Simulation summary

Crystal & Symmetry & Case & Method & Remark & Smallest-magnitude principal value of the ⁹¹Zr hyperfine tensor [MHz] & A(⁹¹Zr) principal value (middle in magnitude) [MHz] & Largest-magnitude principal value of the ⁹¹Zr hyperfine tensor [MHz] \\
\hline
HfZrO$_{4}$ & Pc, #7 & Ta$_{Hf}$–Va$_{O}$ complex, polar orthorhombic phase, Hf and Zr in alternate (001) planes, charge -2, spin 1/2, on the O site with 1 Hf and 2 Zr at a mean 2.11 Å, about C1 symmetry, nucleus: Zr with 6 O at 2.16 to 2.46 Å and 1 Ta at 2.83 Å, 2.83 Å from the atom with the most spin & HSE06 & hardly checked against measurements for such a metal; the isotropic part is numerically unsure by about 3 MHz; the isotropic part lacks core polarization & 13.2 & 20.2 & 28.3 \\
zircon-type ZrSiO$_{4}$ & - & N$_{O}$–Va$_{O}$ complex, charge 0, spin 1/2, about Cs symmetry, nucleus: Zr with 6 O at 2.07 to 2.27 Å and 1 N at 2.12 Å, 3.06 Å from the atom with the most spin & HSE06 & this charge is never the stable one; the isotropic part is numerically unsure by about 3 MHz; the isotropic part lacks core polarization & 8.84 & 14.0 & 16.1 \\
bixbyite In2O3 & Ia-3 & Mg on In's site next to Zr on In's site, charge +1, spin 1/2, on the In site with 6 O at a mean 2.18 Å and the In site with 6 O at a mean 2.19 Å, about C1 symmetry, nucleus: Zr with 6 O at 2.05 to 2.20 Å, part of the defect, 4.98 Å from the atom with the most spin & HSE06 & the isotropic part is numerically unsure by about 3 MHz; the isotropic part lacks core polarization & 0.01 & -0.03 & -0.31 \\